Simulation summary

When orthorhombic CoScH<sub>3</sub>(100) (space group Cmcm) (thickness t = 6.9 Å) is calculated with r²SCAN, the electron affinity χ is 3.07 eV. When monoclinic HgAg<sub>2</sub>SiSeTe<sub>3</sub>(010) (space group Cm) (thickness t = 4.4 Å) is calculated with HISS, the electron affinity χ is 3.31 eV. When monoclinic PbMgSe<sub>2</sub>(100) (space group C2/m) (thickness t = 4.0 Å) is calculated with WC, the electron affinity χ is 2.67 eV. We ran HSE12 on tetragonal CsIF(110) (space group I4/mmm) (thickness t = 6.2 Å) and found that its electron affinity χ is 2.36 eV. When tetragonal TiZnBaSe<sub>4</sub>(100) (space group P4/nbm) (thickness t = 12.2 Å) is calculated with HISS, the electron affinity χ is 3.68 eV. We ran MS-B86bl on a sheet of Sn2SSe3 (space group R-3m) (1 layer) and found that its electron affinity χ is 5.06 eV. We ran r²SCAN on the (010) surface of SnSi3 (space group Imm2) (13.2 Å film, hydrogen-capped) and found that its electron affinity χ is 3.89 eV. We ran rVV10 on a sheet of Sb2S3 (space group P21/m) (2 layers) and found that its electron affinity χ is 4.37 eV.